Computed values

Q: What does DFT (PBEsol) give for the (100) facet of tetragonal WPtNi [I4mm, no. 107] (slab thickness = 5.4 Å)?
A: The surface formation energy is 2.81 J m⁻².

Task: estimate the HSE06 hybrid DFT result for tetragonal TiTaNb2N4 [P4mm, no. 99].
Answer: electronic density of states near the Fermi level (within about 0.2 eV) 0.360 states/eV per atom